Calculated properties

SiO2 on Si0.5Ge0.5(001) pseudomorphic to Si, Si dangling bond (backed by two Si and one Ge, a model of the Pb1 centre) near the interface, 1.0 Å into the Si0.5Ge0.5 from interface 1, total charge 0, reaction: Si• + H2O → Si-OH + H by LC-ωPBE (remark: one path at one site in one model; the bonds that change differ from those named; the released atom ends up bonded, not free; an end point may not be fully relaxed; the products have a lower arrangement; the end differs between HSE06 and r2SCAN; not checked against measurements) => energy of the reaction-path end point relative to the neutral dangling bond and H2O at infinite separation 0.38 eV
non-crystalline Ga-Zn oxide of metal composition Ga:Zn = 1:1, O atom (neighbours Ga at 1.84 Å (which has 4 O), Zn at 1.98 Å (4 O), Zn at 2.01 Å (3 O); 2.67 Å from the defect) at an O vacancy holding two H (charge 0; as two H on metals; the missing O was bonded to 1 Ga and 2 Zn; nearest metals Ga at 1.8 Å, Zn at 2.0 Å, Zn at 2.1 Å, Zn at 2.8 Å and Zn at 3.7 Å) by LAK on r²SCAN geometries (remark: such values missed their lab check; a learned potential made the glass) => C_Q (e²qQ/h) of ¹⁷O 5.05 MHz, EFG tensor asymmetry 0.47
gaseous GaMe3(NH3), name: amminetrimethylgallium by binary-encounter-Bethe (BEB) theory on G0W0 levels//ωB97X-D3(BJ) (remark: not checked against measurements) => incident electron energy at maximum ionization cross section 72 eV
amorphous In-Ga-Zn-O (In:Ga:Zn = 2:1:1), metal atom (of those within 4 Å) whose 1s level changes most at an O vacancy (charge +2) by LAK ΔSCF on r²SCAN geometries (remark: not checked against measurements; a learned potential made the glass; most sites include a lasting rearrangement of the glass) => 1σ spread of the Ga 2p core-level binding-energy shift over 5 sites where that atom is Ga 0.45 eV